Simulation summary

W2TaS4 (#12) (fixed VW2S4 cell) was studied in HSE06, where its average DOS within approximately ±0.2 eV of the Fermi level equals 0.203 states/eV per atom.

perovskite FeSrO3 (+3% uniaxial deformation along [001]) was studied in r2SCAN+rVV10, where its average DOS within approximately ±0.2 eV of the Fermi level equals 0.163 states/eV per atom, its electron spin polarization in an energy window around EF equals 18.34 %, its largest local magnetic moment (spin contribution) equals 3.376 μB, its energy relative to the unstrained structure equals 5.662 meV atom⁻¹ and its σ (uniaxial, tension positive) equals 5.620 GPa. Experimentally, unstrained FeSrO3 (perovskite, Pm-3m) has an ordered moment of 2.7 μB (for Fe, 77 K, helical spin structure).